Compound, Method, Remark, Result
"amorphous lanthanum yttrium aluminum oxynitride (Y/(La+Y+Al) = 0.24, Al/(La+Y+Al) = 0.22, N/(N+O) = 0.48)", r2SCAN with HSE06's shift, a learned potential made the glass, calculated Tauc gap 2.89 eV; refractive index at 633 nm 2.346
amorphous Si59B41 oxynitride with 26% N, r2SCAN with HSE06's shift, a learned potential made the glass, calculated Tauc gap 5.55 eV; refractive index at 633 nm 1.598
a-Al0.71Si0.15B0.14O1.575, r2SCAN with HSE06's shift, a learned potential made the glass, calculated Tauc gap 6.12 eV; refractive index at 633 nm 1.616
a-Hf0.92Y0.08O1.96, r2SCAN with HSE06's shift, a learned potential made the glass, calculated Tauc gap 5.51 eV; refractive index at 633 nm 2.101
a-Hf0.44Ti0.37La0.19O1.905, r2SCAN with HSE06's shift, a learned potential made the glass, calculated Tauc gap 4.42 eV; refractive index at 633 nm 2.140
"amorphous silicon boron oxynitride (B/(Si+B) = 0.39, N/(N+O) = 0.23)", r2SCAN with HSE06's shift, a learned potential made the glass, calculated Tauc gap 5.45 eV; refractive index at 633 nm 1.565
amorphous Ta53Hf25Al22 oxide, r2SCAN with HSE06's shift, a learned potential made the glass, calculated Tauc gap 4.90 eV; refractive index at 633 nm 2.005
a-Hf0.63Al0.37O1.815, r2SCAN with HSE06's shift, a learned potential made the glass, calculated Tauc gap 5.67 eV; refractive index at 633 nm 1.968
"amorphous aluminum hafnium silicon oxynitride (Hf/(Al+Hf+Si) = 0.12, Si/(Al+Hf+Si) = 0.06, N/(N+O) = 0.25)", r2SCAN with HSE06's shift, a learned potential made the glass, calculated Tauc gap 4.67 eV; refractive index at 633 nm 1.854
a-Al0.85Y0.15O1.5, r2SCAN with HSE06's shift, a learned potential made the glass, calculated Tauc gap 5.86 eV; refractive index at 633 nm 1.727
a-Ge0.1Sb0.2Te0.48Se0.22, r2SCAN with HSE06's shift, "a learned potential made the glass; this method failed a lab check: Tauc gap, between like materials", calculated Tauc gap 0.841 eV
a-Sc0.5Hf0.39Al0.11O1.695, r2SCAN with HSE06's shift, a learned potential made the glass, calculated Tauc gap 5.46 eV; refractive index at 633 nm 2.079